First-principles data

When Vac(Sr)⁰ in Sr2MgB2S6 (C2/m) (33-atom cell, chemical potentials of the pure elements) is calculated with PBEsol, the E_f is 5.39 eV.
We ran PET-MAD-S 1.6+D3(BJ) (machine-learned potential) on Vac(N)⁰ (site 2 of 4) in tantalum niobium nitride TaNb5N6 (Pmm2) (24-atom cell, chemical potentials of the pure elements) and found that its E_f is 3.68 eV.
When Vac(S)⁰ (site 5 of 5) in ordered W0.5Mo0.5S1.25Se0.75 (P3m1) (36-atom cell, chemical potentials of the pure elements) is calculated with PET-OMat-S+D3(BJ) (machine-learned potential), the E_f is 3.69 eV.
When Vac(Al)⁰ (next to 1 Al and 3 Te) in ordered AlTe0.5Se0.5 (R3m) (28-atom cell, chemical potentials of the pure elements) is calculated with PBE+D3(BJ) (remark: doubtful), the E_f is 1.81 eV.
When a neutral B vacancy (site 1 of 2) in Ta3V3B4 (P2/m) (30-atom cell, from the pure elements) is calculated with PBEsol, the E_f is 3.09 eV.
When O(i)⁰ in iridium(IV) oxide (P42/mnm) (in the oxygen-rich limit, using a cell of 24 atoms) is calculated with MACE-MPA-0 (machine-learned potential), the E_f is 2.93 eV.
We ran PBE+D3(BJ) on S(i)⁰ in ordered GaSe0.5S0.5 (R3m) (52-atom cell, chemical potentials of the pure elements) and found that its E_f is 0.14 eV.
When Vac(Te)⁰ in hafnium(IV) telluride (P-3m1) (in the hafnium-rich limit, using a cell of 27 atoms) is calculated with PET-MAD-S 1.6 (machine-learned potential) (remark: doubtful: it includes the strain energy of another functional's geometry), the E_f is 1.25 eV.
When Vac(Ta)⁰ in aluminum orthotantalate (Pbcn) (48-atom cell, chemical potentials of the pure elements) is calculated with r2SCAN, the E_f is 18.49 eV.
When H(i)⁰ in ordered ZnS0.4Te0.6 (Cm) (30-atom cell, chemical potentials of the pure elements) is calculated with PBEsol, the E_f is 1.44 eV.
We ran LDA on a neutral O vacancy (site 2 of 4) in Mg4CdZnO6 (P2/m) (24-atom cell, from the pure elements) (remark: doubtful: it includes the strain energy of another functional's geometry) and found that its E_f is 4.75 eV.
We ran PBEsol on a neutral vanadium-on-silicon antisite defect (site 1 of 2) in vanadium titanium silicide VTi3Si4 (Pmmm) (32-atom cell, chemical potentials of the pure elements) and found that its E_f is 0.61 eV.
We ran PBEsol on Vac(Fe)⁰ in gamma-sodium ferrite (32-atom cell, chemical potentials of the pure elements) and found that its E_f is 4.42 eV.
When a neutral Nb-on-Ta antisite in MgTaNbO6 (P42nm) (36-atom cell, from the pure elements) is calculated with LDA (remark: doubtful: it includes the strain energy of another functional's geometry), the E_f is 0.62 eV.
When Vac(Mo)⁰ (next to 6 Se) in ordered W0.5Mo0.5Se1.5Te0.5 (P3m1) (36-atom cell, chemical potentials of the pure elements) is calculated with PBE+D3(BJ), the E_f is 5.36 eV.
When Vac(H)⁰ (4-fold site) in orthorhombic calcium dihydride (in the calcium-rich limit, using a cell of 24 atoms) is calculated with SevenNet-0 (machine-learned potential), the E_f is -0.20 eV.